DFT results

copper barium tin sulfide in C2 | HSE06 hybrid DFT | theoretical E_gap 2.13 eV [lab value: BaCu2SnS4 (trigonal, P31): band gap 1.96 eV]
BaSrMg₂Bi₄ in I4mm | r2SCAN+rVV10 | width of the photon-energy range with hyperbolic dispersion 1.24 eV | mean ε2 over 800–2500 nm (interband only, no Drude term) 3.5